First-principles data

Compound, Symmetry, System, Theory, Remark, Mean bond-length relaxation (d_relaxed − d_ideal)/d_ideal from the ideal cut [%], max. NW cross-sectional width (nucleus to nucleus) [angstrom]
metallic rhodium, #225, "free-standing 1.67 nm diameter [110] nanowire, 43 atoms per unit cell", DFT (r2SCAN), "magnetic here, unlike the bulk, perhaps spuriously", -0.8, 15.9